r2SCAN predicts that the (10-10) surface plane of Ca3Pd2In3Ge (P-62m) (6.6 Å slab) has a surface energy of 0.9 J/m².
r2SCAN predicts that the (110) surface plane of Zr4PdAu (P4/mmm) (4.7 Å slab) has a surface energy of 1.8 J/m².
SevenNet-l3i5 (machine-learned potential) gives the (100) surface of La3Pd (Pnma) (10.8 Å film) a surface energy of 0.5 J/m².
r²SCAN+D3(BJ)-ATM predicts that the (100) surface plane of Sr2Pt2In (C2/c) (14.9 Å slab) (remark: doubtful: it includes the strain energy of another functional's geometry) has a surface energy of 1.0 J/m².
r2SCAN predicts that the (100) surface of Ba4SbBiO (I4mm) (10.4 Å film) has a surface energy of 0.6 J/m².
SevenNet-0 (machine-learned potential) gives the (10-10) surface of MgZn2F6 (P-31m) (8.8 Å film) a surface energy of 0.6 J/m².
HISS predicts that the (110) surface of Sr3Cu4Al2 (C2/m) (8.0 Å film) (remark: doubtful: it includes the strain energy of another functional's geometry) has a surface energy of 0.9 J/m².
MACE-MPA-0 (machine-learned potential) predicts that the (111) surface of Ba2OsH6 (Fm-3m) (9.2 Å film) has a surface energy of 0.4 J/m².
MACE-MPA-0 (machine-learned potential) predicts that the (010) surface of Ba3Ag2Sn2 (C2/m) (7.4 Å film) has a surface energy of 0.5 J/m².
PET-OMAD-S (machine-learned potential) gives the (110) surface plane of CaMgYZn (P4mm) (12.6 Å slab) a surface energy of 0.8 J/m².
r²SCAN+rVV10 predicts that the (100) surface of Ti4NbN4 (I4/m) (13.3 Å film) has a surface energy of 2.7 J/m².
BEEF-vdW predicts that the (001) surface plane of Sc6Rh5Ge (Immm) (20.5 Å slab) (remark: doubtful: it includes the strain energy of another functional's geometry) has a surface energy of 1.5 J/m².
BLYP gives the (110) surface plane of Na3BrI2 (I4/mmm) (15.7 Å slab) (remark: doubtful: it includes the strain energy of another functional's geometry) a surface energy of 0.0 J/m².
PET-OMAD-S (machine-learned potential) predicts that the (010) surface plane of BaCu2Te2 (Pnma) (4.4 Å slab) has a surface energy of 0.4 J/m².
MS-B86bl gives the (10-10) surface plane of Y3PtZn2 (P-3m1) (8.5 Å slab) (remark: doubtful: it includes the strain energy of another functional's geometry) a surface energy of 1.2 J/m².
N12-SX predicts that the (100) surface plane of Li2RaGeSe4 (I-42m) (3.5 Å slab) (remark: doubtful: it includes the strain energy of another functional's geometry) has a surface energy of 0.4 J/m².
PBEsol predicts that the (001) surface plane of Nb6Mo5Ge (Immm) (6.8 Å slab) has a surface energy of 3.0 J/m².
MS-PBEl gives the (100) surface plane of LaNi2BiSb (P4/nmm) (4.5 Å slab) (remark: doubtful: it includes the strain energy of another functional's geometry) a surface energy of 0.7 J/m².
LDA gives the (100) surface plane of Ni4Zn3Ge (I4/mmm) (5.7 Å slab) (remark: doubtful: it includes the strain energy of another functional's geometry) a surface energy of 2.2 J/m².
PET-OMAD-S (machine-learned potential) predicts that the (100) surface plane of Sc2Pd2Ag (P4/mbm) (7.3 Å slab) has a surface energy of 1.5 J/m².
PBEsol predicts that the (100) surface plane of SrGaAlSe4 (P4/nbm) (3.8 Å slab) has a surface energy of 0.3 J/m².
r2SCAN predicts that the (110) surface plane of FePtCu2 (P4mm) (5.7 Å slab) (remark: doubtful: it includes the strain energy of another functional's geometry) has a surface energy of 1.9 J/m².
r2SCAN gives the (100) surface of arsenopyrite-type RhP2 (P21/c) (5.3 Å film) a surface energy of 1.2 J/m².
SOGGA gives the (010) surface plane of Y6RuRh5 (Cmmm) (14.3 Å slab) (remark: doubtful: it includes the strain energy of another functional's geometry) a surface energy of 1.6 J/m².
BLYP gives the (11-20) surface plane of BaTiH4 (R-3m) (3.4 Å slab) (remark: doubtful: it includes the strain energy of another functional's geometry) a surface energy of 0.0 J/m².
MEAM (force field) gives the (100) surface of PtCu3 (I4/mmm) (5.6 Å film) a surface energy of 1.7 J/m².
r2SCAN gives the (110) surface plane of Cs2BiF6 (Fm-3m) (9.9 Å slab) a surface energy of 0.1 J/m².
PBEsol gives the (100) surface of MgLaPdSi2 (I-4m2) (8.3 Å film) a surface energy of 1.5 J/m².
r2SCAN predicts that the (110) surface plane of YSO (Cmce) (5.1 Å slab) has a surface energy of 1.1 J/m².
HSE12s+SOC gives the (001) surface plane of MgZrSb (I4/mmm) (14.7 Å slab) (remark: doubtful: it includes the strain energy of another functional's geometry) a surface energy of 0.6 J/m².
r²SCAN+D3(BJ)-ATM gives the (110) surface plane of vacancy-ordered double perovskite Rb2PdBr6 (Fm-3m) (10.9 Å slab) a surface energy of 0.2 J/m².
HSE12s gives the (100) surface plane of CaCo2BP (I4mm) (3.6 Å slab) (remark: doubtful: it includes the strain energy of another functional's geometry) a surface energy of 2.0 J/m².